DFT results

r2SCAN+rVV10 predicts that a shorted capacitor of polar (Pca21) Hf0.5Zr0.5O2 (111) between Ru(0001) electrodes (6 cation planes thick, ordered alloy, hcp Ru strained to fit the film, abrupt single-domain model, polarization counted from cubic fluorite, with Si in place of all the outermost cations at its top interface, polarized toward the top interface, planes counted from the interface that the polarization points away from) (remark: not checked against measurements; the film became distorted at an interface) has an out-of-plane component of the cation–anion relative polar displacement for cation layer 1 of 0.17 Å, an out-of-plane component of the cation–anion relative polar displacement for cation layer 2 of 0.20 Å, an out-of-plane component of the cation–anion relative polar displacement for cation layer 3 of 0.19 Å, an out-of-plane component of the cation–anion relative polar displacement for cation layer 4 of 0.19 Å, an out-of-plane component of the cation–anion relative polar displacement for cation layer 5 of 0.21 Å and an out-of-plane component of the cation–anion relative polar displacement for cation layer 6 of 0.24 Å.
detailed balance with unit sticking on optB88-vdW//rev-vdW-DF2 predicts that CF2CO adsorbed on Ru(0001) (remark: the same calculation in rev-vdW-DF2 missed its lab check on binding energies) has a common logarithm of the desorption rate coefficient k_des in s⁻¹ at 200 °C of -15.4, a common logarithm of the desorption rate coefficient k_des in s⁻¹ at 300 °C of -9.5 and a common logarithm of the desorption rate coefficient k_des in s⁻¹ at 400 °C of -5.4.
HSE06 on r2SCAN geometries gives an O atom (bonded to 1 Ga and 2 Zn; 2.64 Å from the defect) at interstitial H (charge +1; as a hydroxyl; nearest metals Zn at 2.5 Å, Zn at 2.5 Å, In at 2.5 Å, Ga at 2.8 Å and Ga at 2.8 Å) in amorphous oxide with a metal composition of In:Ga:Zn = 4:2:3 (remark: such values missed their lab check; a learned potential made the glass) a nuclear quadrupole coupling constant C_Q of ¹⁷O of 4.13 MHz.
transition-state theory on ωB97M-V//r2SCAN+rVV10 predicts that MoO2Cl2 adsorbed on a full inhibitor layer of butanethiol (bound by BuSH + OH* → C4H9S* + H2O; 3.1 per nm²) on amorphous Ta2O5 with 4.7 OH/nm² (1.27 nm² of surface per supercell) (remark: not checked against measurements; one patch of a glass that a learned potential made; the slab has a lower form; with estimated vibrations) has an Arrhenius activation energy for molecular desorption (400 °C) of 1.00 eV, a log10 of the rate coefficient for molecular desorption in s⁻¹ at 250 °C of 9.2, a log10 of the rate coefficient for molecular desorption in s⁻¹ at 400 °C of 11.4 and a log10 of the rate coefficient for molecular desorption in s⁻¹ at 550 °C of 12.7.
HSE06 predicts that w-AlN:La with La at 8.33% of cation sites, filling adjacent (0001) cation layers successively (Al44La4N48 cell at its equilibrium lattice parameters) (remark: the same calculation in r2SCAN+rVV10 missed its lab check) has a kt² of 7.5 %.
HSE06-D3(BJ)//r2SCAN+rVV10 gives the reaction SiH2Cl* + H* → SiH2* + HCl(g) (elimination from an adsorbed fragment; the group's Cl leaves with the other site's H, and its Si atom bonds to that site) at an atom of a step's edge and a top atom bonded to it (C-SiH2Cl and Si-H) on otherwise H-covered 4H-SiC(0001) with bilayer steps (2.62 nm² cell) (remark: not checked against measurements) an E_des of the gaseous product of 0.28 eV.
rev-vdW-DF2 predicts that B2 rhodium aluminide [Pm-3m] has a d_min(Al-Al) of 2.990 Å, a shortest aluminum-rhodium distance of 2.589 Å and a d_min(Rh-Rh) of 2.990 Å.
PBE0-D3(BJ) predicts that gaseous CH3CHCO has a permanent electric dipole moment of 1.89 D, an ε_HOMO of -6.61 eV, a computed HOMO–LUMO energy gap of 5.72 eV, a zero-point vibrational energy of 160.6 kJ/mol and a Sm° (T = 298 K) of 285 J/(mol K).
RPBE//rev-vdW-DF2 predicts that scission of chemisorbed SiCl3F into adsorbed SiCl3 and adsorbed F on CsCl-type RuSi(110) with Ru/Si termination (remark: the path may rise further; only an estimate, as no saddle converged; the reactant is unbound in this method, so this means little) has an activation energy from the adsorbed reactant of 1.32 eV.
optB88-vdW//r2SCAN+rVV10 gives the reaction [C8H11O2Si]* + Mo(CO)6 → [C8H11O2Si]Mo(CO)5* + CO at a full inhibitor layer of trimethoxy(phenyl)silane (bound by SiPh(OMe)3 + H* → SiC8H11O2* + CH4O; 2.1 per nm²), less one molecule per cell, on amorphous SiO2 with 4.1 OH/nm² (1.45 nm² of surface per supercell) (remark: not checked against measurements; one patch of a glass that a learned potential made; the reference layer relaxed to a lower form; the slab has a lower form) a ΔE‡ relative to the separated reactants of 0.72 eV, a surface reaction barrier starting from the adsorbed state of 1.68 eV, a reaction energy to the adsorbed products, relative to the separated reactants of 0.19 eV and a ΔE_rxn (separated reactants → separated products) of 0.45 eV.
r2SCAN+rVV10 predicts that Cu substituting for Sc at the coincidence interface of Al3Sc(111) with two sheets of graphene (interfacial area of 0.87 nm² per solute, 3:16 surface-cell matching, rotated 30°, strains of 1.8% and 1.8% applied to the graphene) (remark: not checked against measurements; an idealized interface, with no sites tried inside the graphene) has a ΔEFS of a substitutional solute, bulk Al3Sc site to Al3Sc fracture surface (negative if bound) of -0.60 eV.
DD-r2SCAN predicts that W on Hf's site in HfZrO4 [Pc] (net spin 0 μB at charge +2 and 1 μB at charge +1) (remark: the host also self-traps holes; such values missed their lab check) has a vertical PL energy, valence band hole captured by the defect at q = +1 of 2.34 eV and an E_opt (vertical), hole photoionization to the valence band from charge +2 of 4.33 eV.
optB86b-vdW on r2SCAN geometries predicts that Sn migration by the vacancy mechanism in MoSi2 [I4/mmm] (on Si's site, paired with a vacancy of Si) (remark: not checked against measurements; may not be converged with the cell's size) has a vacancy–solute binding energy, positive for attraction of 0.50 eV.
optB88-vdW//rev-vdW-DF2 gives incoming H atom adsorbed on Ir(111) with 11.6 F per nm² already on the surface (slab area 1.03 × 10⁻¹⁴ cm² per cell) (remark: the same calculation in rev-vdW-DF2 missed its lab check on clean surfaces) a formation energy with H2(g) as the reference state of -0.43 eV and an adsorption energy relative to that on the clean surface (positive = destabilized) of 0.04 eV.
r2SCAN+rVV10//rev-vdW-DF2 predicts that Al(CH3CH(CH2)CH3)2(iPr-amd) adsorbed on Al-terminated θ-CuAl2(001) (iPr-amd: N,N'-diisopropylacetamidinate) (remark: the same calculation in rev-vdW-DF2 missed its lab check on binding energies) has a harmonic Gibbs free energy of adsorption at 10 Pa and 200 °C of 0.38 eV, a harmonic Gibbs free energy of adsorption at 10 Pa and 300 °C of 0.69 eV and a harmonic Gibbs free energy of adsorption at 10 Pa and 400 °C of 0.99 eV.
PBE0-D3(BJ)/SMD//B3LYP-D4 gives Si-Si bond oxidation in an aqueous medium with HO2⁻ as the oxidant (silicon represented by a SiH2F-SiH3 cluster) (3 additional explicit water molecules, 1 M etchant, stepwise oxidation) (remark: this method missed its lab check; no saddle was found, so a constrained structure stands in for it; in ωB97M-V/SMD it lies below a neighboring minimum, so is no barrier from that side) a free energy of the Si–O bond-forming transition state TS1 relative to the isolated reactants at 25 °C of 15.3 kJ/mol.